Simulation summary

1. FeSi-type MnSi, +0.75% biaxial strain in the (001) plane: v2-sregTM density of states within about 0.2 eV of the Fermi level 0.487 states/eV per atom, spin polarisation near the Fermi level -79.80 %, largest spin moment on one atom 1.082 μB [observed: unstrained MnSi (B20, P213): ordered moment 0.4 μB (for Mn, approximate, low-temperature helical phase)]